Calculated properties

Mn$_3$CdO$_4$ [#47], using the Mg$_3$CdO$_4$ cell parameters by HSE → total magnetic moment per atom 1.87 μB per atom
Fe$_2$Co$_5$Ni$_5$ [#12], (010)-plane biaxial strain: +1% by r²SCAN → total magnetic moment per atom 1.53 μB per atom
Y$_2$Rh$_2$Co [#71], at a pressure of 15 GPa by DFT-LDA → total magnetic moment per atom 0.14 μB per atom
Co$_2$Pt$_4$AuNi [#99] by MS1 → total magnetic moment per atom 0.78 μB per atom
PbVS$_3$ [#36], ↑↓↑↓ spin stacking of (100) planes by LC-ωPBE → total magnetic moment per atom 0.00 μB per atom
IrTl$_2$BiO$_8$ [#65] by TM → total magnetic moment per atom 0.14 μB per atom
Ru$_4$FeAl$_3$ [#123], uniaxial ε_[001] = -2.25%, ε$_⊥$ = 0 by r²SCAN → total magnetic moment per atom 0.00 μB per atom
Ni3PtPd3Al [C2/c] by HSE → total magnetic moment per atom 0.39 μB per atom